First-principles data

Within r²SCAN, Ta2Ti2C3 [#12] is found to have a shear modulus μ of 142 GPa, an E-modulus of 355 GPa, a Poisson's ratio of 0.25, a density of 9.82 g/cm3, a bulk modulus (K) of 231 GPa and an A^U of 0.20. Within r²SCAN, B2 CdLu is found to have a shear modulus μ of 33.9 GPa, an E-modulus of 87.3 GPa, a Poisson's ratio of 0.29, a density of 9.87 g/cm3, a bulk modulus (K) of 68.6 GPa and an A^U of 2.0. Within r²SCAN, RuCoSrP2 [#119] is found to have a shear modulus μ of 55.2 GPa, an E-modulus of 140 GPa, a Poisson's ratio of 0.27, a density of 5.88 g/cm3, a bulk modulus (K) of 94.8 GPa and an A^U of 1.5. ZrO2 [Pnma] was studied in r²SCAN, where its shear modulus μ equals 74.7 GPa, its E-modulus equals 194 GPa, its Poisson's ratio equals 0.30, its density equals 5.77 g/cm3, its bulk modulus (K) equals 159 GPa and its A^U equals 0.99. Measurements on it find a bulk modulus of 316 GPa (OII). Measurements on ZrO2 (monoclinic, P21/c) find a shear modulus of 96.3 GPa (polycrystal, 298 K). Measurements on ZrO2 (phase not stated) find a Young's modulus of 210 GPa (ceramic, sintered), a Poisson's ratio of 0.3 (commercial gauge block ceramic) and a density of 5.8 g/cm³ (fused material). Within r²SCAN, InZn4Cu5 [#123] is found to have a shear modulus μ of 41.5 GPa, an E-modulus of 112 GPa, a Poisson's ratio of 0.35, a density of 8.69 g/cm3, a bulk modulus (K) of 125 GPa and an A^U of 5.0. ferroelectric tin hexathiohypodiphosphate was studied in r²SCAN, where its shear modulus μ equals 10.1 GPa, its E-modulus equals 24.7 GPa, its Poisson's ratio equals 0.22, its density equals 3.31 g/cm3, its bulk modulus (K) equals 13.4 GPa and its A^U equals 1.4. Measurements on Sn2P2S6 (Pc) find a density of 3.54 g/cm³ (298 K). Within r2SCAN+U, MnSbO4 [#65] is found to have a shear modulus μ of 82.7 GPa, an E-modulus of 212 GPa, a Poisson's ratio of 0.28, a density of 5.85 g/cm3, a bulk modulus (K) of 141 GPa and an A^U of 2.9. Y4S3 [#12] was studied in r²SCAN, where its shear modulus μ equals 44.5 GPa, its E-modulus equals 113 GPa, its Poisson's ratio equals 0.27, its density equals 4.59 g/cm3, its bulk modulus (K) equals 81.7 GPa and its A^U equals 0.34. Within r²SCAN, Zr3TiZn8 [R3m] is found to have a shear modulus μ of 72.2 GPa, an E-modulus of 179 GPa, a Poisson's ratio of 0.24, a density of 7.24 g/cm3, a bulk modulus (K) of 114 GPa and an A^U of 0.00. Cr5Mo [#65] was studied in r²SCAN, where its shear modulus μ equals 117 GPa, its E-modulus equals 268 GPa, its Poisson's ratio equals 0.15, its density equals 7.38 g/cm3, its bulk modulus (K) equals 127 GPa and its A^U equals 0.22. Within r²SCAN, ZnCr4GeC2 [#187] is found to have a shear modulus μ of 78.3 GPa, an E-modulus of 193 GPa, a Poisson's ratio of 0.23, a density of 6.40 g/cm3, a bulk modulus (K) of 119 GPa and an A^U of 0.08. Within r²SCAN, Ca2RhSn8 [P4/mmm] is found to have a shear modulus μ of 26.6 GPa, an E-modulus of 69.6 GPa, a Poisson's ratio of 0.31, a density of 6.81 g/cm3, a bulk modulus (K) of 59.6 GPa and an A^U of 0.07. Within r2SCAN+rVV10, La4SnAs2Se [P2/m] is found to have a shear modulus μ of 36.5 GPa, an E-modulus of 92.2 GPa, a Poisson's ratio of 0.26, a density of 6.13 g/cm3, a bulk modulus (K) of 64.7 GPa and an A^U of 1.4. Within r²SCAN, CuIn2AsS2 [I-4m2] is found to have a shear modulus μ of 26.5 GPa, an E-modulus of 70.2 GPa, a Poisson's ratio of 0.32, a density of 5.08 g/cm3, a bulk modulus (K) of 66.4 GPa and an A^U of 0.89. In2AuPd8 [#12] was studied in r²SCAN, where its shear modulus μ equals 47.1 GPa, its E-modulus equals 129 GPa, its Poisson's ratio equals 0.37, its density equals 12.1 g/cm3, its bulk modulus (K) equals 159 GPa and its A^U equals 1.0. Within r²SCAN, BiZrMg [#129] is found to have a shear modulus μ of 37.4 GPa, an E-modulus of 94.6 GPa, a Poisson's ratio of 0.26, a density of 7.35 g/cm3, a bulk modulus (K) of 66.4 GPa and an A^U of 0.34. Within r²SCAN, BaMg2PtGe [I4mm] is found to have a shear modulus μ of 25.6 GPa, an E-modulus of 66.9 GPa, a Poisson's ratio of 0.31, a density of 6.35 g/cm3, a bulk modulus (K) of 57.6 GPa and an A^U of 0.35. ZnMgBaS3 [#63] was studied in r²SCAN, where its shear modulus μ equals 27.9 GPa, its E-modulus equals 70.8 GPa, its Poisson's ratio equals 0.27, its density equals 4.02 g/cm3, its bulk modulus (K) equals 51.0 GPa and its A^U equals 0.90. Within r²SCAN, HfMg14Ca [#123] is found to have a shear modulus μ of 16.5 GPa, an E-modulus of 43.5 GPa, a Poisson's ratio of 0.32, a density of 2.50 g/cm3, a bulk modulus (K) of 39.2 GPa and an A^U of 13. HfH2S [#160] was studied in r²SCAN, where its shear modulus μ equals 86.0 GPa, its E-modulus equals 211 GPa, its Poisson's ratio equals 0.23, its density equals 8.06 g/cm3, its bulk modulus (K) equals 128 GPa and its A^U equals 0.37. Within r2SCAN+rVV10, MnPd2O6 [P-31m] is found to have a shear modulus μ of 51.2 GPa, an E-modulus of 127 GPa, a Poisson's ratio of 0.24, a density of 6.13 g/cm3, a bulk modulus (K) of 45.7 GPa and an A^U of 9.3. SbO(AsO4) [P212121] was studied in r²SCAN, where its shear modulus μ equals 45.7 GPa, its E-modulus equals 112 GPa, its Poisson's ratio equals 0.22, its density equals 4.61 g/cm3, its bulk modulus (K) equals 64.6 GPa and its A^U equals 1.5. Within r²SCAN, SnCo2La2 [#15] is found to have a shear modulus μ of 30.2 GPa, an E-modulus of 77.4 GPa, a Poisson's ratio of 0.28, a density of 7.42 g/cm3, a bulk modulus (K) of 58.4 GPa and an A^U of 0.12. Fe2NiPtN [P4/mmm] was studied in r²SCAN, where its shear modulus μ equals 68.3 GPa, its E-modulus equals 186 GPa, its Poisson's ratio equals 0.36, its density equals 11.2 g/cm3, its bulk modulus (K) equals 219 GPa and its A^U equals 2.5. Within r²SCAN, Al3InN4 [#8] is found to have a shear modulus μ of 103 GPa, an E-modulus of 261 GPa, a Poisson's ratio of 0.27, a density of 4.50 g/cm3, a bulk modulus (K) of 189 GPa and an A^U of 0.07. Sc6InGa5 [Immm] was studied in r²SCAN, where its shear modulus μ equals 31.9 GPa, its E-modulus equals 84.6 GPa, its Poisson's ratio equals 0.33, its density equals 5.27 g/cm3, its bulk modulus (K) equals 80.9 GPa and its A^U equals 7.1. Sc4Pt2Zn5 [P2/m] was studied in r²SCAN, where its shear modulus μ equals 25.7 GPa, its E-modulus equals 69.9 GPa, its Poisson's ratio equals 0.36, its density equals 7.46 g/cm3, its bulk modulus (K) equals 80.6 GPa and its A^U equals 4.0. Within r²SCAN, ZnIr2Ba [#160] is found to have a shear modulus μ of 33.9 GPa, an E-modulus of 90.6 GPa, a Poisson's ratio of 0.33, a density of 10.3 g/cm3, a bulk modulus (K) of 81.5 GPa and an A^U of 7.1. Within r²SCAN, La3RuGa3Ge2 [P-62m] is found to have a shear modulus μ of 40.4 GPa, an E-modulus of 103 GPa, a Poisson's ratio of 0.27, a density of 7.17 g/cm3, a bulk modulus (K) of 71.8 GPa and an A^U of 1.1. Within r²SCAN, Er3NiAl3Ge2 [P-62m] is found to have a shear modulus μ of 68.4 GPa, an E-modulus of 167 GPa, a Poisson's ratio of 0.22, a density of 7.78 g/cm3, a bulk modulus (K) of 97.7 GPa and an A^U of 0.52. Within r²SCAN, La6Ge2RuS14 [#143] is found to have a shear modulus μ of 33.2 GPa, an E-modulus of 84.7 GPa, a Poisson's ratio of 0.27, a density of 4.70 g/cm3, a bulk modulus (K) of 62.1 GPa and an A^U of 0.11. TiCoIrZn [F-43m] was studied in r²SCAN, where its shear modulus μ equals 79.1 GPa, its E-modulus equals 209 GPa, its Poisson's ratio equals 0.32, its density equals 11.4 g/cm3, its bulk modulus (K) equals 193 GPa and its A^U equals 1.2.